Computed values

At the PBEsol on rescaled r2SCAN geometries level, carbon trapped by the titanium vacancy in TiCo (Pm3̄m, #221) (C next to 2 Co and 4 Ti, one Co atom moved from its own site to a site of Ti, including the vacancy's formation, C taken from diamond, removed Ti referred to the pure element) (remark: not checked against measurements; run without spin, though r2SCAN and PBEsol would make the crystal ferromagnetic; the whole cell distorts, so it may depend much on the cell's size; the whole cell distorts around the lone vacancy, so it may depend much on the cell's size; a site further from the vacancy may bind it more) shows a solution energy without ZPE correction of 0.67 eV.